According to DFT-r2SCAN, Na₂SrMg(PO₄)₂ in C2/c (at T = 300 K) has a wavenumber below which vibrational modes carry 50% of the heat current of 75 cm⁻¹ and a wavenumber below which vibrational modes carry 90% of the heat current of 242 cm⁻¹. According to HSE06 with spin–orbit coupling, electrons in Rb6OBr4 in R-3c has a maximum power factor divided by relaxation time at room temperature of 2.6 ×10¹⁰ W/(m K² s), a maximum power factor divided by relaxation time at 600 K of 7.0 ×10¹⁰ W/(m K² s) and a maximum power factor divided by relaxation time at 900 K of 13 ×10¹⁰ W/(m K² s). According to DFT-r2SCAN, LaRu2As2 in I4/mmm has a phonon cutoff frequency of 281 cm⁻¹, a mean phonon frequency of 162 cm⁻¹, an equivalent Debye temperature for the first phonon frequency moment of 312 K, a largest gap in the phonon spectrum of 31 cm⁻¹, a zero-point energy (ZPE) of 30.2 meV/atom and a specific isochoric heat capacity cv at T = 298 K of 0.239 J/g·K. According to r2SCAN+rVV10 and r2SCAN, SnP₂O₆F₂ in P3̄ has a centre of the most intense infrared absorption band of 1121 cm⁻¹, an IIR of the strongest band of 4124 km/mol, a total infrared intensity of 6752 km/mol and a highest polar LO phonon frequency of 1248 cm⁻¹.